Compound, Symmetry, System, Functional, Result
LiMgP, "Pnma, orthorhombic", -, PET-OMAD-S (machine-learned potential), bulk modulus 51 GPa
RbO, "F-43m, cubic", -, LDA, volume 27.3 Å³ per atom
LiAgF2, "Cm, monoclinic", -, PBEsol, shortest distance from F to its first shell of neighbours 1.898 Å; longest distance from F to its first shell of neighbours 2.073 Å
Sc4InN5, "R-3m, rhombohedral", -, r2SCAN, formation energy -1.75 eV per atom
CdZn2In2O6, "R3m, rhombohedral", biaxially strained by -0.8% in the (11-20) plane, PBEsol, lattice constant c 42.73 Å; density 6.414 g/cm³; mean distance to the nearest neighbour 2.036 Å; shortest distance from In to its first shell of neighbours 1.996 Å; longest distance from In to its first shell of neighbours 2.248 Å; strain normal to the (11-20) plane 0.928 %
InCuH2O2, C2, at 12 GPa, PBEsol, density of states within about 0.2 eV of the Fermi level 0.106 states/eV per atom
LaGa2, "P6/mmm, hexagonal", biaxially strained by +1% in the (0001) plane, revPBE+D3(BJ), "density of states within about 0.2 eV of the Fermi level 0.497 states/eV per atom; mean Fermi velocity 5.199 10⁵ m/s; energy relative to the unstrained cell 2.564 meV/atom; mean in-plane stress, positive in tension 1.711 GPa"
CuScO2, "P63/mmc, hexagonal", same cell size and shape as CuInO2, PBEsol, mean electron effective mass 1.08 electron masses